Calculated properties

| formula | symmetry | case | theory | result |
|---|---|---|---|---|
| orthorhombic WTi₃Si₄ | Pmm2 | uniaxial [001] strain of -4.5%, laterally clamped | GGA-PBE | mean distance to the nearest neighbour 2.611 Å; shortest distance from Ti to its first shell of neighbours 2.607 Å; longest distance from Ti to its first shell of neighbours 2.992 Å |
| tetragonal Na₂CsScF₆ | I4/m | - | PBE0 | calculated smallest direct gap 7.897 eV |
| tetragonal W₃MoO₁₂ | P4 | - | PET-MAD-S 1.6 (machine-learned potential) | lowest optical phonon at the zone centre (negative if imaginary) -155.8 cm⁻¹ |
| tetragonal Li₃Ti₈O₁₆ | P4̄m2 | under uniaxial strain of +3% in the [001] direction | r²SCAN | density of states within about 0.4 eV of the Fermi level 0.286 states/eV per atom |